DFT results

compound & symmetry & theory & net spin moment [μB per atom] \\
\hline
Bi2AsS2 & C2/m & rev-vdW-DF2 & 0.00 \\